Simulation summary

[r2SCAN+U] orthorhombic AgCuIrO4 (space group Imma, #74): Ag 4d orbital occupancy per atom = 9.7, Ag 4d-band center vs. E_F (occupied states) = -2.44 eV, Cu 3d orbital occupancy per atom = 9.3, Cu 3d-band center vs. E_F (occupied states) = -4.06 eV, Ir 5d orbital occupancy per atom = 6.5, Ir 5d-band center vs. E_F (occupied states) = -3.96 eV
[r²SCAN] rhombohedral Sc4RuInGa2 (space group R-3m, #166): Sc 3d orbital occupancy per atom = 1.9, Sc 3d-band center vs. E_F (occupied states) = -2.05 eV, Ru 4d orbital occupancy per atom = 7.4, Ru 4d-band center vs. E_F (occupied states) = -2.34 eV, In 5s orbital occupancy per atom = 1.2, In 5s-band center vs. E_F (occupied states) = -6.25 eV
[r²SCAN] orthorhombic Mg9Ag11In4 (space group Cmmm, #65): Ag 4d orbital occupancy per atom = 9.9, Ag 4d-band center vs. E_F (occupied states) = -5.41 eV, In 5s orbital occupancy per atom = 1.4, In 5s-band center vs. E_F (occupied states) = -5.71 eV, In 5p orbital occupancy per atom = 2.8, In 5p-band center vs. E_F (occupied states) = -3.19 eV
[r²SCAN] tetragonal TaW6Mo (space group P4/mmm, #123): Ta 5d orbital occupancy per atom = 4.0, Ta 5d-band center vs. E_F (occupied states) = -2.79 eV, W 5d orbital occupancy per atom = 4.9, W 5d-band center vs. E_F (occupied states) = -2.94 eV, Mo 4d orbital occupancy per atom = 5.2, Mo 4d-band center vs. E_F (occupied states) = -3.01 eV
[r²SCAN] monoclinic LaIr3P2 (space group C2/m, #12): P 3p orbital occupancy per atom = 3.4, P 3p-band center vs. E_F (occupied states) = -5.53 eV
[r²SCAN] trigonal NaCaCuF6 (space group P-31c, #163): Cu 3d orbital occupancy per atom = 8.7, normalized first moment of the occupied Cu 3d projected density of states about the VBM = -3.03 eV, F 2p orbital occupancy per atom = 5.7, normalized first moment of the occupied F 2p projected density of states about the VBM = -1.70 eV
[r²SCAN] cubic CuFeCr4Se8 (space group F-43m, #216): Se 4p orbital occupancy per atom = 4.7, normalized first moment of the occupied Se 4p projected density of states about the VBM = -3.34 eV
[r2SCAN+U] Tb2Co(SO4)2(TeO3)2 (space group P-1): Tb 5d orbital occupancy per atom = 1.1, normalized first moment of the occupied Tb 5d projected density of states about the VBM = -4.12 eV, Co 3d orbital occupancy per atom = 7.2, normalized first moment of the occupied Co 3d projected density of states about the VBM = -2.27 eV, Te 5s orbital occupancy per atom = 1.3, normalized first moment of the occupied Te 5s projected density of states about the VBM = -8.33 eV
[r²SCAN] tetragonal Mn2Co2Ni2InAl (space group P-4m2, #115): Mn 3d orbital occupancy per atom = 5.7, Mn 3d-band center vs. E_F (occupied states) = -2.47 eV, Co 3d orbital occupancy per atom = 7.9, Co 3d-band center vs. E_F (occupied states) = -1.88 eV, Ni 3d orbital occupancy per atom = 8.9, Ni 3d-band center vs. E_F (occupied states) = -2.17 eV
[r2SCAN+rVV10] rhombohedral RbTlB2Br8 (space group R-3, #148): Rb 4p orbital occupancy per atom = 6.0, normalized first moment of the occupied Rb 4p projected density of states about the VBM = -9.48 eV, Tl 6s orbital occupancy per atom = 2.0, normalized first moment of the occupied Tl 6s projected density of states about the VBM = -3.06 eV, Tl 6p orbital occupancy per atom = 0.7, B 2p orbital occupancy per atom = 2.2
[r²SCAN] CeSc2WO8 (space group Cmmm): W 5d orbital occupancy per atom = 3.0, normalized first moment of the occupied W 5d projected density of states about the VBM = -4.55 eV, O 2p orbital occupancy per atom = 4.8, normalized first moment of the occupied O 2p projected density of states about the VBM = -2.43 eV
[r2SCAN+rVV10] triclinic C13H17N3O4 (space group P-1, #2): N 2p orbital occupancy per atom = 2.9, normalized first moment of the occupied N 2p projected density of states about the VBM = -5.98 eV
[r²SCAN] trigonal La2O2(CN2) (space group P-3m1, #164): La 5d orbital occupancy per atom = 1.2, normalized first moment of the occupied La 5d projected density of states about the VBM = -2.31 eV, La 4f orbital occupancy per atom = 0.2, normalized first moment of the occupied La 4f projected density of states about the VBM = -1.35 eV, C 2p orbital occupancy per atom = 1.9, normalized first moment of the occupied C 2p projected density of states about the VBM = -4.30 eV
[r²SCAN] tetragonal LaCoIrGe2 (space group I-4m2, #119): Ir 5d orbital occupancy per atom = 8.1, Ir 5d-band center vs. E_F (occupied states) = -3.11 eV, Ge 4s orbital occupancy per atom = 1.4, Ge 4s-band center vs. E_F (occupied states) = -9.36 eV, Ge 4p orbital occupancy per atom = 2.9, Ge 4p-band center vs. E_F (occupied states) = -3.61 eV
[r2SCAN+rVV10] C12H17N4O6P (space group Pmn21): C 2p orbital occupancy per atom = 2.7, normalized first moment of the occupied C 2p projected density of states about the VBM = -5.35 eV, H 1s orbital occupancy per atom = 0.6, normalized first moment of the occupied H 1s projected density of states about the VBM = -6.38 eV, P 3p orbital occupancy per atom = 1.5, normalized first moment of the occupied P 3p projected density of states about the VBM = -4.76 eV
[r²SCAN] MgHfTa (space group Cmme): Hf 5d orbital occupancy per atom = 3.3, Hf 5d-band center vs. E_F (occupied states) = -1.57 eV, Ta 5d orbital occupancy per atom = 4.0, Ta 5d-band center vs. E_F (occupied states) = -1.68 eV